DFT results

Ga₂In₃P₃Sb₂ in Cm, neutral antisite indium on the gallium sublattice (site 1 of 2), periodic cell with 30 atoms by DFT-PBE => mean radial displacement of the defect's first coordination shell (positive outward) 0.130 Å, maximum host-atom displacement 0.137 Å